DFT results

r²SCAN+rVV10 gives Ba2InO (Cmcm, orthorhombic) a V/N of 28.7 Å3/atom. r²SCAN predicts that BeSiN2 (P-42c) has a shear modulus G of 191 GPa and a Young's modulus (Y) of 453 GPa. GGA-PBEsol gives the (100) surface of NaAuS (Ccc2, orthorhombic) (remark: may be polar) a specific surface energy of 0.45 J/m^2. r²SCAN gives BaAgO2 (P4/mmm, tetragonal) a ΔR between polarizations at 633 nm of 44 points and a red-green coordinate a* minus yellow-blue coordinate b* of -7.0. r²SCAN+rVV10 gives CuAuAs2Te2 (Cc, monoclinic) a net magnetic moment μ of 0.00 Bohr magnetons per atom. r²SCAN gives Cu2ZnMn5Te8 (P-4m2) a net magnetic moment μ of 1.44 Bohr magnetons per atom. r²SCAN gives SiO2 (silicon(IV) oxide) (C2, monoclinic) a calculated density of 2.23 g cm⁻³, a decomposition energy ΔEd (compound minus competing phases) of 9 meV per atom and an E_coh of 6.46 eV/atom. In experiments on SiO2 (amorphous, fused quartz), the density is 2200 kg/m³, or 2.2 g/cm³ (298 K). In experiments on SiO2 (phase not stated), the cohesive energy is 433 kcal/mol, or 6.26 eV per atom. r²SCAN gives WMo3Re4 (Pm, monoclinic) a net magnetic moment μ of 0.00 Bohr magnetons per atom. Meep, on r²SCAN+rVV10 with the gap of HSE06 predicts that Zn2P2Se6 (zinc phosphorus triselenide) (R-3, rhombohedral) has a zone efficiency of a planar lens at 532 nm of 80 %. r²SCAN gives W2Be2C3 (P63/mmc, hexagonal) (remark: only rough, in a semimetal) a median-to-maximum ratio of the plasma frequencies along the three principal axes of 1. r²SCAN+rVV10 gives defect chalcopyrite magnesium gallium selenide a V/N of 25.1 Å3/atom. r²SCAN gives CoNiBe2 (P4/mmm, tetragonal) an intrinsic resistivity at 300 K of 5.0 μΩ cm. r²SCAN+U predicts that Mg2FeAl3O8 (Imm2) has an E_f of -2.99 eV/atom. DFT-LDA predicts that MgPdI4 (P-1, triclinic) has a calculated density of 5.62 g cm⁻³ and a decomposition energy ΔEd (compound minus competing phases) of 56 meV per atom. HSE predicts that CuAlGeSiAs4 (Pc) has a computed band-gap energy of 1.00 eV. r²SCANh gives rock-salt calcium monotelluride a net magnetic moment μ of 0.00 Bohr magnetons per atom.